Compound	Symmetry	Method	Remark	Enthalpy of formation [eV atom⁻¹]
ZrSiN2O	Cc	optB88-vdW	doubtful: it includes the strain energy of another functional's geometry	-2.04